Calculated properties

1. rhombohedral In₃Al₅P₆Bi₂ (space group R3m): r2SCAN DOS within ~0.4 eV of E_F 0.127 states/eV per atom
2. hexagonal Sn₂CGe (space group P6₃mc), (10-10)-plane biaxial strain: -2.4%: PBEsol DOS within ~0.2 eV of E_F 0.203 states/eV per atom, strain-induced change in total energy 11.90 meV/atom, direction-averaged in-plane stress σ_ip (positive for tension) -3.686 GPa
3. cubic BiAuSrBa (space group F-43m): LDA volume 31.3 Å³ per atom
4. orthorhombic Ge₃Si (space group Pmma), (010)-plane biaxial strain: -3%: rVV10 minimum optical phonon frequency ω_min at the Γ point (imaginary modes negative) 66.50 cm-1